First-principles data

Within DFT (r2SCAN), Ba2MgAl7 [P-4m2] is found to have a stiffness matrix element C11 of 91.4 GPa, a stiffness matrix element C12 of 26.4 GPa, a stiffness matrix element C13 of 31.1 GPa, a stiffness matrix element C33 of 100 GPa, a stiffness matrix element C44 of 46.5 GPa and a stiffness matrix element C66 of 38.4 GPa. Y5BS4 [I4/m] was studied in DFT (r2SCAN), where its stiffness matrix element C16 equals 20.4 GPa. Within DFT (r2SCAN), ThCr2Si2-type BaCo2As2 [I4/mmm] is found to have a stiffness matrix element C11 of 142 GPa, a stiffness matrix element C12 of 17.3 GPa, a stiffness matrix element C13 of 54.5 GPa, a stiffness matrix element C33 of 100 GPa, a stiffness matrix element C44 of 44.7 GPa and a stiffness matrix element C66 of 49.2 GPa. Ge4Sb2Te7 (GST-427) [R-3m] was studied in r2SCAN+rVV10, where its stiffness matrix element C11 equals 95.3 GPa, its stiffness matrix element C12 equals 18.2 GPa, its stiffness matrix element C13 equals 22.9 GPa, its stiffness matrix element C33 equals 52.2 GPa, its stiffness matrix element C44 equals 30.4 GPa and its stiffness matrix element C14 equals 13.2 GPa. Within DFT (r2SCAN), LaAu3Al2 [Cmcm] is found to have a stiffness matrix element C11 of 119 GPa, a stiffness matrix element C12 of 85.9 GPa, a stiffness matrix element C13 of 76.5 GPa, a stiffness matrix element C22 of 121 GPa, a stiffness matrix element C23 of 70.1 GPa and a stiffness matrix element C33 of 162 GPa. Mg3P2 (magnesium phosphide) [Ia-3] was studied in DFT (r2SCAN), where its stiffness matrix element C11 equals 97.7 GPa, its stiffness matrix element C12 equals 43.7 GPa and its stiffness matrix element C44 equals 42.9 GPa. Within DFT (r2SCAN), MnSn2 (manganese distannide) [Fddd] is found to have a stiffness matrix element C11 of 96.2 GPa, a stiffness matrix element C12 of 33.3 GPa, a stiffness matrix element C13 of 29.3 GPa, a stiffness matrix element C22 of 104 GPa, a stiffness matrix element C23 of 22.1 GPa and a stiffness matrix element C33 of 119 GPa. La8PtZn2 [C2/m] was studied in DFT (r2SCAN), where its stiffness matrix element C46 equals -0.1 GPa. ScCu6Si2 [P4/mmm] was studied in DFT (r2SCAN), where its stiffness matrix element C11 equals 213 GPa, its stiffness matrix element C12 equals 62.3 GPa, its stiffness matrix element C13 equals 138 GPa, its stiffness matrix element C33 equals 182 GPa, its stiffness matrix element C44 equals 78.6 GPa and its stiffness matrix element C66 equals 42.0 GPa. M-erbium tantalate was studied in DFT (r2SCAN), where its stiffness matrix element C44 equals 67.1 GPa, its stiffness matrix element C55 equals 105 GPa, its stiffness matrix element C66 equals 70.8 GPa, its stiffness matrix element C15 equals 9.4 GPa, its stiffness matrix element C25 equals -8.3 GPa and its stiffness matrix element C35 equals -24.7 GPa. Within r2SCAN+rVV10, C2H3N (acetonitrile) [Cmc21] is found to have a stiffness matrix element C11 of 22.0 GPa, a stiffness matrix element C12 of 4.3 GPa, a stiffness matrix element C13 of 7.5 GPa, a stiffness matrix element C22 of 25.6 GPa, a stiffness matrix element C23 of 10.8 GPa and a stiffness matrix element C33 of 20.4 GPa. Within DFT (r2SCAN), YNiIn5 [P4/mmm] is found to have a stiffness matrix element C11 of 125 GPa, a stiffness matrix element C12 of 38.7 GPa, a stiffness matrix element C13 of 49.6 GPa, a stiffness matrix element C33 of 117 GPa, a stiffness matrix element C44 of 16.7 GPa and a stiffness matrix element C66 of 41.0 GPa.